DFT results

The (110) surface plane of β-cristobalite silica (space group I-42d) (12.5 Å thick film) was studied in PBE+D4, where its VBM depth below vacuum equals 8.4 eV. Measurements on SiO2 (amorphous) find an ionisation energy of 9.4 eV.
Within r2SCAN+D3(BJ), an atomically thin sheet of 3R-gallium selenide (2L) is found to have a VBM depth below vacuum of 5.7 eV. Experiment gives GaSe (phase not stated) an ionisation energy of 5.4 eV.
The (10-10) surface plane of wurtzite cadmium telluride (space group P63mc) (15.9 Å thick film) was studied in DFT-PBE, where its VBM depth below vacuum equals 5.2 eV. In the lab, CdTe (phase not stated) shows an ionisation energy of 5.78 eV (photothreshold).
An atomically thin sheet of Mo2SSe3 (space group C2/m) (layer number N = 1) was studied in DFT (LDA) (remark: doubtful), where its VBM depth below vacuum equals 5.9 eV.
The (10-10) surface plane of hexagonal InGaO3 (11.5 Å thick film) was studied in PBEsol+D3(BJ), where its VBM depth below vacuum equals 6.1 eV.
Within DFT-PBE, the (11-20) surface plane of In2AlPAs2 (space group P3m1) (6.3 Å thick film) is found to have a VBM depth below vacuum of 5.2 eV.
A (100) surface slab of Mg5ZnO6 (~13 Å thick) was studied in LAK, where its VBM depth below vacuum equals 5.4 eV.
Within revTPSS, a sheet of MoSeTe (space group P-3m1) (1 layer) (remark: doubtful) is found to have a VBM depth below vacuum of 5.6 eV.
Within DFT (LDA), an atomically thin sheet of InGaSeTe (space group R3m) (2L) (remark: doubtful) is found to have a VBM depth below vacuum of 5.1 eV.
An atomically thin sheet of SnPt2S2Se4 (space group C2) (2L) was studied in DFT-PBEsol, where its VBM depth below vacuum equals 5.8 eV.
Within DFT-PBE, the (110) surface plane of zirconium silicate (ZrSiO4) (space group F-43m) (11.7 Å thick film) is found to have a VBM depth below vacuum of 5.5 eV.
A (110) film of InSb (about 11 Å thick, with As for the outermost Sb) was studied in PBE0@PBE, where its VBM depth below vacuum equals 5.3 eV.